First-principles data

| compound | symmetry | case | functional | calculated lowest direct bandgap [eV] | expt. |
|---|---|---|---|---|---|
| CuPt-ordered Ga2PAs | R3m | +1.5% biaxial strain in the (11-20) plane, other dimensions held | DFT (PBEsol) | 0.676 | GaP0.5As0.5 (alloy, F-43m): smallest direct gap 2.04 eV (polycrystal, 1e+17 carriers per cm³, 300 K, electroreflectance) |